Simulation summary

compound & space group & system & method & remark & result \\
\hline
Ti6Al2PN & C2/m, #12 & - & HSEsol & - & computed band-gap energy 0.00 eV \\
RhCu2Al3 & P-3m1, #164 & - & r²SCAN & - & second-order elastic constant C33 321.7 GPa; second-order elastic constant C44 59.11 GPa; VRH Poisson's ratio 0.310; aggregate compressional wave velocity VP 6.225 km s⁻¹; shear sound speed (polycrystalline) 3.269 km s⁻¹; Debye characteristic temperature from elastic data 462.5 K \\
LiVPb2O6 & R3, #146 & - & HSE & doubtful: it includes the strain energy of another functional's geometry & ΔHf -1.61 eV/atom \\
Ba2LaNbO6 & C2/m & +4.5% shear strain between [010] and [100] & HSE06+BSE & doubtful & binding energy of the first direct exciton 0.647 eV; energy of the first bright exciton 4.289 eV; n_BSE(589 nm) 2.233 \\
MgBe3Se4 & P-43m & - & GGA-PBEsol & - & average electron effective mass 0.41 m_e \\
Pd3Ga & P63/mmc & on the lattice of Pd3Al & r²SCAN & - & mean nearest-neighbor separation 2.699 Å; average distance from the Ga site to its 12 nearest neighbors 2.735 Å \\
Zn2MnO3 & P-3m1, #164 & - & rigid-ion Morse (force field) & - & second-order elastic constant C44 95.27 GPa; VRH Poisson's ratio 0.256; aggregate compressional wave velocity VP 6.627 km s⁻¹; shear sound speed (polycrystalline) 3.797 km s⁻¹; Debye characteristic temperature from elastic data 590.2 K \\
BI3 & P6_3/m, #176 & 4 GPa & N12-SX & - & computed lowest direct band-gap energy E_dir 3.109 eV \\
C6I6 & P21/c & - & B3PW91 & - & computed lowest direct band-gap energy E_dir 2.515 eV \\
InPd6Te & P4/mmm, #123 & - & GGA-PBEsol & - & density of states within about 0.2 eV of the Fermi energy 0.537 states/eV per atom \\
Zr2Ti2Ru3N7 & R3m & - & PET-OMat-S (machine-learned potential) & - & second-order elastic constant C44 145.1 GPa; VRH Poisson's ratio 0.297; aggregate compressional wave velocity VP 7.424 km s⁻¹; shear sound speed (polycrystalline) 3.986 km s⁻¹; Debye characteristic temperature from elastic data 607.5 K \\
MnBiO4 & I4_1/amd, #141 & ↑↑ spin arrangement & HSE & - & net magnetic moment μ 0.33 μ_B/atom \\